## 4H-silicon carbide [P63mc], Si vacancy neighboring a Mg atom occupying a Si lattice site, 4H polytype, charge +1, spin 3/2, on the quasi-cubic site of Si and the quasi-cubic site of Si, about C1 symmetry, nucleus: Si with 4 C at 1.86 to 1.88 Å, 1.86 Å from the atom with the most spin
PBEsol on HSE06 geometries results
remark: a state with opposed spins is lower; the ground state is unsure
net unpaired spin inside the atomic Voronoi polyhedron: 0.019 electrons

## silicon-I, Zn-vacancy complex, charge -2, spin 1, about C3v symmetry, nucleus: Si with 3 Si at 2.37 Å, with the most spin, mean of 3 alike
r2SCAN on HSE06 geometries results
net unpaired spin inside the atomic Voronoi polyhedron: 0.349 electrons